First-principles data

[PBE+U] Pd3MnCs4F12 (R-3m, No. 166): volume = 18.6 Å³/atom